Simulation summary

Compound, Symmetry, Functional, Result
lithium plutonium sulfide Li3PuS3, "R-3, No. 148", r²SCAN, nearest-neighbour bond length d(Li–S) 2.44 angstrom; nearest-neighbour bond length d(Pu–S) 2.80 angstrom
copper chromium plutonium oxide CuCr2PuO8, "Cmmm, No. 65", r2SCAN+U, nearest-neighbour bond length d(Cr–O) 1.87 angstrom; nearest-neighbour bond length d(Cu–O) 1.98 angstrom; nearest-neighbour bond length d(Pu–O) 2.04 angstrom